First-principles data

We ran HSE06 hybrid DFT on Au$_2$CrInO$_4$ [C2/m] (remark: not the ground state) and found that its net magnetization is 0.0 μB/atom. We ran r2SCAN meta-GGA on Sc$_3$Ti$_2$GaCo$_6$ [Immm] (remark: doubtful) and found that its net magnetization is 0.2 μB/atom. We ran HSE06 hybrid DFT on RuSeF [P3m1] and found that its net magnetization is 0.3 μB/atom. When Hf2TaVS4Se4 [C2/m] is calculated with rMGGAC, the net magnetization is 0.2 μB/atom. We ran PBEsol+SOC on TaMo$_2$CrO$_6$ [R3] (remark: doubtful) and found that its net magnetization is 0.1 μB/atom. We ran WC on Ta2MnFeRu4 [I4/mmm] and found that its net magnetization is 0.9 μB/atom. We ran rMS-RPBEl on NiAu [P4/nmm] (at 4 GPa) and found that its net magnetization is 0.3 μB/atom. We ran r2SCAN meta-GGA on TaIrCoAl [R3m] and found that its net magnetization is 0.0 μB/atom. We ran PBEsol+D3 on CuSiSO2 [Pmc21] (at 1 GPa) (remark: doubtful: the run may have ended in a false, metastable or unconverged electronic or spin state) and found that its net magnetization is 0.0 μB/atom. We ran r2SCAN meta-GGA on EuCuGe$_3$ [I4mm] and found that its net magnetization is 1.4 μB/atom. We ran PBEsol+SOC on TiAu$_3$ [Pm$\bar{3}$m] and found that its net magnetization is 0.4 μB/atom. When Hf$_5$FeS$_6$ [P$\bar{3}$1m] is calculated with optPBE-vdW (remark: not the ground state), the net magnetization is 0.3 μB/atom.